rev-vdW-DF2 gives triclinic Zr2Br3ClI4 in P1 an E_mix (ref. ZrBr2I2 and ZrCl2I2, both C2/c) of 0.679 meV atom⁻¹ and a direction-averaged hole mass mh (harmonic mean) of 0.673 m0. DFT (r2SCAN) predicts that the orthorhombic GaZn3Cu(010) surface in Cmcm (d_slab = 11.5 Å) has a work function Φ of 4.15 eV. DFT (r2SCAN) predicts that the cubic GaCoRuV(110) surface in F-43m (d_slab = 8.2 Å) (remark: doubtful) has a DOS near EF (about ±0.2 eV) of 0.572 states/eV per atom, a spin polarization near the Fermi level of 5.16 % and a largest single-site spin moment (m_max) of 1.320 μ_B. GAM gives orthorhombic Sr2OSe in Cmcm a formation enthalpy of -1.93 eV per atom.